crystal & symmetry & system & theory & S (AMSET, p = 10¹⁹ cm⁻³, T = 300 K) [uV/K] & AMSET power factor S²σ at optimal hole doping at 300 K [μW/(cm K²)] & p-type PF_max (AMSET, best axis, 300 K) [μW/(cm K²)] & ratio of the maximum p-type power factor along the best axis to the worst-axis power factor at the same carrier concentration (AMSET, 300 K) & peak p-type ZT at 300 K with an assumed lattice thermal conductivity \\
\hline
half-Heusler ScNiBi & F-43m & temperature: 300, bands: hse06, carriers: holes, doping: 19 & AMSET without the carriers' screening of phonons (r2SCAN's bands fitted to HSE06's, with spin-orbit coupling) & 256 & 36.8 & 36.8 & 1.0 & 0.67 \\